Cu2Sc3Zn3 (P-62m), on the lattice of Sc3Pd2Zn3 / DFT-PBEsol / density of electronic states g(E) within roughly 0.2 eV on either side of the Fermi level 0.894 states/eV per atom
RhSi2 (Fm-3m) / WC / density of electronic states g(E) within roughly 0.2 eV on either side of the Fermi level 0.320 states/eV per atom / Fermi velocity averaged over the Fermi surface 8.572 10⁵ m/s
NiSn (P63/mmc), +1.5% uniaxial strain along [0001] / DFT-PBEsol / density of electronic states g(E) within roughly 0.2 eV on either side of the Fermi level 0.527 states/eV per atom / Fermi velocity averaged over the Fermi surface 6.907 10⁵ m/s / strain energy 1.513 meV/atom / uniaxial stress (tension positive) 1.979 GPa
C2Sc3 (P-3m1) / DFT-HSE06 / density of electronic states g(E) within roughly 0.2 eV on either side of the Fermi level 0.216 states/eV per atom
SrYPt2Ga2 (P-3m1) / DFT-r2SCAN / density of electronic states g(E) within roughly 0.2 eV on either side of the Fermi level 0.525 states/eV per atom / free-carrier plasma energy averaged over all directions 5.193 eV / in-plane Drude plasma frequency 6.018 eV / Drude plasma energy ħω_p along the c axis 2.909 eV / ρ × λ (directional average) 12.57 10⁻¹⁶ Ω m² / basal-plane resistivity scaling figure of merit (ρ0λ) 9.815 10⁻¹⁶ Ω m²
HfRh2Cu (P4/mmm) / DFT-PBEsol / density of electronic states g(E) within roughly 0.2 eV on either side of the Fermi level 0.870 states/eV per atom / Fermi velocity averaged over the Fermi surface 2.917 10⁵ m/s / G_Hill 95.01 GPa / VRH-averaged elastic modulus E 248.5 GPa / second-order elastic constant C11 307.1 GPa / second-order elastic constant C12 147.5 GPa
Cu2GaSi (P4/mmm) / DFT (LDA) / density of electronic states g(E) within roughly 0.2 eV on either side of the Fermi level 0.323 states/eV per atom
SrCa2Au (P4mm) / DFT-HSE06 / density of electronic states g(E) within roughly 0.2 eV on either side of the Fermi level 0.703 states/eV per atom / Fermi velocity averaged over the Fermi surface 4.332 10⁵ m/s
Ag2AuSn (P4/mmm) / DFT (LDA) / density of electronic states g(E) within roughly 0.2 eV on either side of the Fermi level 0.293 states/eV per atom / Fermi velocity averaged over the Fermi surface 11.29 10⁵ m/s
Mg4IrAuSn2 (P-6m2) / optB88-vdW / density of electronic states g(E) within roughly 0.2 eV on either side of the Fermi level 0.259 states/eV per atom
delafossite CoO2Pd (R-3m), +1.5% uniaxial strain along [0001], other dimensions held / DFT-HSE06 / density of electronic states g(E) within roughly 0.2 eV on either side of the Fermi level 0.080 states/eV per atom / strain energy 4.476 meV/atom / uniaxial stress (tension positive) 9.254 GPa
Se3Ta2 (P21/m), -2% biaxial strain in the (010) plane / DFT-PBEsol / density of electronic states g(E) within roughly 0.2 eV on either side of the Fermi level 0.387 states/eV per atom / strain energy 10.14 meV/atom / average in-plane stress (tensile positive) -4.334 GPa
ZnZr5 (P-62m), +1.5% shear strain between [1-100] and [11-20] / r2SCAN+rVV10 / density of electronic states g(E) within roughly 0.2 eV on either side of the Fermi level 0.848 states/eV per atom
Hf2N2Ti (R3m), on the lattice of Hf2ZrN2 / TPSS / density of electronic states g(E) within roughly 0.2 eV on either side of the Fermi level 0.703 states/eV per atom
CaPt2SnTi (I-4m2) / rev-vdW-DF2 / density of electronic states g(E) within roughly 0.2 eV on either side of the Fermi level 0.763 states/eV per atom
Fe2GdSi2 (I4/mmm), on the lattice of LaFe2Si2 / TM / density of electronic states g(E) within roughly 0.2 eV on either side of the Fermi level 0.927 states/eV per atom / degree of spin polarisation around EF 16.24 % / largest on-site spin moment 6.812 μ_B
AuNiZn4 (P4/mmm), on the lattice of Pt4NiAu / DFT-r2SCAN / density of electronic states g(E) within roughly 0.2 eV on either side of the Fermi level 0.359 states/eV per atom
CN3Zr4 (Pmmm) / r2SCAN-L / density of electronic states g(E) within roughly 0.2 eV on either side of the Fermi level 0.328 states/eV per atom
titanium arsenide (P63/mmc), at 7.5 GPa / DFT-PBEsol / density of electronic states g(E) within roughly 0.2 eV on either side of the Fermi level 0.378 states/eV per atom
Mo3TaTi (I4mm) / AM05 / density of electronic states g(E) within roughly 0.2 eV on either side of the Fermi level 0.832 states/eV per atom
hafnium ditelluride (I4/mmm) / r2SCAN+SOC / density of electronic states g(E) within roughly 0.2 eV on either side of the Fermi level 1.073 states/eV per atom
CoSn2 (Fm-3m) / DFT-HSE06 / density of electronic states g(E) within roughly 0.2 eV on either side of the Fermi level 0.411 states/eV per atom / Fermi velocity averaged over the Fermi surface 7.996 10⁵ m/s
AsCuS (Pmn21) / DFT-PBEsol / density of electronic states g(E) within roughly 0.2 eV on either side of the Fermi level 0.366 states/eV per atom / G_Hill 26.85 GPa / VRH-averaged elastic modulus E 73.64 GPa / free-carrier plasma energy averaged over all directions 3.961 eV / ρ × λ (directional average) 18.05 10⁻¹⁶ Ω m² / Poisson's ratio (Hill) 0.371
W3Ru (Immm) / MS-PBEl / density of electronic states g(E) within roughly 0.2 eV on either side of the Fermi level 0.788 states/eV per atom / Fermi velocity averaged over the Fermi surface 4.455 10⁵ m/s
SnPb5Si2 (I-4) / rev-vdW-DF2 / density of electronic states g(E) within roughly 0.2 eV on either side of the Fermi level 0.188 states/eV per atom
C2NiSc (Amm2) / SG4 / density of electronic states g(E) within roughly 0.2 eV on either side of the Fermi level 0.360 states/eV per atom / Fermi velocity averaged over the Fermi surface 3.043 10⁵ m/s
NbTaW6 (Cmmm) / DFT-r2SCAN / density of electronic states g(E) within roughly 0.2 eV on either side of the Fermi level 0.365 states/eV per atom
C2Nb3P2Ti (P3m1) / DFT-PBEsol / density of electronic states g(E) within roughly 0.2 eV on either side of the Fermi level 0.266 states/eV per atom / G_Hill 152.9 GPa / VRH-averaged elastic modulus E 376.2 GPa / second-order elastic constant C11 387.2 GPa / second-order elastic constant C12 122.0 GPa / second-order elastic constant C13 167.9 GPa
LiNiZn5 (P4/mmm) / DFT-HSE06 / density of electronic states g(E) within roughly 0.2 eV on either side of the Fermi level 0.322 states/eV per atom
Al2Cd2Ga (P2/m) / DFT-PBEsol / density of electronic states g(E) within roughly 0.2 eV on either side of the Fermi level 0.398 states/eV per atom / free-carrier plasma energy averaged over all directions 10.09 eV / ρ × λ (directional average) 6.739 10⁻¹⁶ Ω m²
AgCu3Ni (Imm2), +3% biaxial strain in the (001) plane, other dimensions held / r2SCAN+rVV10 / density of electronic states g(E) within roughly 0.2 eV on either side of the Fermi level 0.438 states/eV per atom
Cr3N (P6322) / WC / density of electronic states g(E) within roughly 0.2 eV on either side of the Fermi level 0.956 states/eV per atom